Computed values

NaBa$_3$CoVO$_8$ (P3m1) by r²SCAN => largest atomic moment 2.91 μB, magnetisation 0.00 T, lead of parallel spins over the best other order -18 meV per magnetic atom